## melt-quenched amorphous InGaZnO4 (quench rate 270 K/ps), metal with a share of the trapped electrons at an O vacancy holding one H (charge -1; with two electrons trapped on metals)
HSE06 ΔSCF on r2SCAN geometries results
remark: not checked against measurements; a learned potential made the glass; without the cell's charged background, about 0.2 eV higher per unit of positive charge; most sites may ionize in a larger cell; some sites include a lasting rearrangement of the glass; most sites are probably less stable than at charge +1
core-level Ga 2p binding-energy shift (relative to its element's mean in the defect-free film, mean over 7 sites where that is Ga): -0.83 eV
core-level Ga 2p binding-energy shift (relative to its element's mean in the defect-free film, lowest of 7 sites where that is Ga): -1.66 eV
core-level Ga 2p binding-energy shift (relative to its element's mean in the defect-free film, highest of 7 sites where that is Ga): -0.26 eV

## amorphous In-Ga oxide (In:Ga = 1:5), Ga atom (with a share of the trapped electrons; neighbours O at 1.82, 1.88 and 1.94 Å; nearest metal Ga at 2.48 Å; 1.45 Å from the defect) at an O vacancy (charge 0; the missing O was bonded to 3 Ga; nearest metals Ga at 1.5 Å, Ga at 1.5 Å, Ga at 3.4 Å, Ga at 3.7 Å and Ga at 3.7 Å)
LAK ΔSCF on r2SCAN geometries results
remark: not checked against measurements; a learned potential made the glass; includes a lasting rearrangement of the glass
core-level Ga 2p binding-energy shift (relative to its element's mean in the defect-free film): -0.97 eV